We ran r²SCAN+rVV10 on a free-standing (-111) film of 5 cation layers cut from monoclinic (P21/c) Hf0.5Zr0.5O2 (Hf and Zr in alternate planes, with 4 × (O replaced by NH) on each face per 44 Å² cell) (remark: not checked against measurements) and found that its mean cation–NH bond distance for 3-fold coordinated NH at the surface is 2.26 Å, its average net charge from Bader analysis of surface NH attached to 3 metal centers is -1.25 e, its mean cation–NH2 bond distance for 2-fold coordinated NH2 at the surface is 2.29 Å, its average net charge from Bader analysis of surface NH2 attached to 2 metal centers is -0.64 e, its mean bond distance from surface O to its 3 nearest-neighbor cations is 2.11 Å and its average Bader charge of surface O_3c is -1.33 e.